We ran N12 on AuLuO₂ [R-3m] and found that its lowest zone-centre optic mode frequency (negative when imaginary) is 82.88 cm-1, its mean clamped-ion dielectric constant is 5.440, its n∞ (orientational average) is 2.332 and its ne − no is -0.131.
When NaSrBa₂ [P4mm] is calculated with r²SCAN (remark: doubtful), the Drude plasma frequency for light polarized along c is 1.565 eV.
When BiZnHf [I4/mmm] (same cell size and shape as TiZnBi) is calculated with r²SCAN, the mean nearest-neighbor separation is 2.787 angstrom and the average distance from the Hf site to its 12 nearest neighbors is 2.965 angstrom.
We ran r²SCAN on Nb₃HfS₆ [R-3] and found that its formation energy is -1.33 eV atom⁻¹.
We ran HSE06 on MgAsPN₄ [Cc] and found that its theoretical minimum vertical band gap is 4.257 eV.
When Ga₃ZnTi₂ [R-3m] is calculated with PBEsol, the average volume per atom is 14.8 Å³ per atom.
When InKCs₂Br₄ [P2/m] (at 1.5 GPa) is calculated with r²SCAN, the a-axis lattice constant is 8.302 angstrom, the unit-cell parameter b is 4.760 angstrom, the lattice constant c is 8.315 angstrom, the D_calc is 3.954 g/cm^3, the mean nearest-neighbor separation is 3.318 angstrom and the smallest first-neighbour distance of bromine is 3.242 angstrom.
We ran rev-vdW-DF2 on GeS₂ [I-42d] (biaxially strained by +2.4% in the (110) plane) (remark: doubtful: it relaxed to a cell whose proportions differ from the given one's by over 8%) and found that its lowest zone-centre optic mode frequency (negative when imaginary) is 88.24 cm-1.
When Bi₄Sb₂S₃ [P-3m1] is calculated with HSE06+D3(BJ), the formation energy is -0.19 eV atom⁻¹.
We ran PET-OMAD-S (machine-learned potential) on SnYCu [P6₃mc] and found that its average volume per atom is 20.8 Å³ per atom.
When InAl₂Co₃Ir₃Sc₃ [Imm2] is calculated with HSE06, the formation energy is -0.70 eV atom⁻¹.
When BaB₂SiSe₆ [P1] is calculated with PBEsol (remark: doubtful), the reciprocal of the direction-averaged inverse hole effective mass is 0.539 m₀.